DFT results

We ran hybrid DFT (HSE06) on Li4Fe3AlO8 in No. 115 and found that its volume is 8.7 Å³ per atom.
When Cu2ZnGeTeS3 in No. 8 is calculated with DFT (r2SCAN), the volume is 20.5 Å³ per atom.